Computed values

According to PBE+D3, C on the N site (C_N) in 2H-aluminum nitride (1 out of 18) (remark: doubtful: it includes the strain energy of another functional's geometry) has a ΔE_sub of 4.8 eV.

According to rSCAN, the (100) face of tetragonal Na5SrCaP3 (I-4m2) (9.9 Å slab) (remark: doubtful: it includes the strain energy of another functional's geometry) has a surface energy of 0.4 J/m^2.

According to LDA, a freestanding sheet of rhombohedral BiSbSe3 (R3m) (1L) has an ionization potential of 5.9 eV.

At the PBE level, In2SbAs (P-4m2) shows an InAs–InSb mixing energy (F-43m endmembers as reference) of 20.90 meV atom⁻¹.

According to PBE, Cd substituting for Tl in CsTlClBr (P4mm) (1 in 8) has a length of lattice vector a of 4.834 Å, a unit-cell edge length c of 7.314 Å, an avg. dopant–NN distance of 2.694 Å and a relative change in mean atomic volume of -0.838 %.

According to LDA, monoclinic Ti2CoCu (P21/m) has a formation enthalpy of -0.2 eV/atom.

According to PET-OMat-S (machine-learned potential), a neutral vacancy on the Si sublattice (V_Si) in tetragonal Ge2SiN4 (I-42d) (relative to the pure elements, supercell of 28 atoms) has a formation enthalpy of 10.1 eV.

According to PBE+D3(BJ), Hg on the Ga site (Hg_Ga) (site 1 of 4) in trigonal Ga4TeSe2S (P3m1) (1 out of 16) has a length of lattice vector a of 3.848 Å, a unit-cell edge length c of 15.66 Å, a mean dopant–neighbour distance over the 4 closest atoms of 2.626 Å and a relative change in mean atomic volume of 0.017 %.